* Hf₃Zr₂Sb₂ (C2/m, no. 12): r2SCAN meta-GGA colour CIELAB (L*) 75, colour CIELAB (a*) 1, colour CIELAB (b*) 2, colour CIELAB (C*) 3
* Zr₂PdAl₆ (P3̄m1, no. 164): r2SCAN meta-GGA colour CIELAB (L*) 79, colour CIELAB (a*) 2, colour CIELAB (b*) 2, colour CIELAB (C*) 2
* TlAg₃MnSe₄ (P4̄3m, no. 215): r²SCAN+rVV10 colour CIELAB (L*) 48, colour CIELAB (a*) 13, colour CIELAB (b*) -18, colour CIELAB (C*) 22
* CaLa3Pt2 (Pmc21): r2SCAN meta-GGA colour CIELAB (L*) 78, colour CIELAB (a*) 0.00, colour CIELAB (b*) 16, colour CIELAB (C*) 16
* AgNi₃O₂F₆ (P3̄m1, no. 164): r²SCAN+U colour CIELAB (L*) 58, colour CIELAB (a*) -5, colour CIELAB (b*) 33, colour CIELAB (C*) 34
* Y4SiPTe2 (P2/m): r²SCAN+rVV10 colour CIELAB (L*) 64, colour CIELAB (a*) 3, colour CIELAB (b*) 1, colour CIELAB (C*) 3
* Cu₄InP₁₀ (R3m, no. 160): r2SCAN meta-GGA colour CIELAB (L*) 66, colour CIELAB (a*) 0.00, colour CIELAB (b*) -3, colour CIELAB (C*) 3
* Pd2CuZn3 (P4/mmm): r2SCAN meta-GGA colour CIELAB (L*) 85, colour CIELAB (a*) 4, colour CIELAB (b*) 13, colour CIELAB (C*) 14
* PdAuZn₄ (C2/m, no. 12): r2SCAN meta-GGA colour CIELAB (L*) 89, colour CIELAB (a*) -1, colour CIELAB (b*) 10, colour CIELAB (C*) 10
* GdCoC (P4₂/mmc, no. 131): r2SCAN meta-GGA colour CIELAB (L*) 74, colour CIELAB (a*) 0.00, colour CIELAB (b*) 2, colour CIELAB (C*) 2
* CaLa₃Zn₂ (P4/mmm, no. 123): r2SCAN meta-GGA colour CIELAB (L*) 82, colour CIELAB (a*) 2, colour CIELAB (b*) -2, colour CIELAB (C*) 2
* AgBi2GeTe4 (P2/m): r²SCAN+rVV10 colour CIELAB (L*) 89, colour CIELAB (a*) -1, colour CIELAB (b*) -3, colour CIELAB (C*) 3
* RbMg₄Tl₅ (P4/mmm, no. 123): r2SCAN meta-GGA colour CIELAB (L*) 88, colour CIELAB (a*) 11, colour CIELAB (b*) 9, colour CIELAB (C*) 14
* CaAgAu (Pnma, no. 62): r2SCAN meta-GGA colour CIELAB (L*) 84, colour CIELAB (a*) -3, colour CIELAB (b*) 3, colour CIELAB (C*) 4
* La₂SbO₂ (I4/mmm, no. 139): r2SCAN meta-GGA colour CIELAB (L*) 42, colour CIELAB (a*) 28, colour CIELAB (b*) -12, colour CIELAB (C*) 31
* CaAgAu2Zn2 (P-3m1): r2SCAN meta-GGA colour CIELAB (L*) 88, colour CIELAB (a*) -2, colour CIELAB (b*) 0.00, colour CIELAB (C*) 2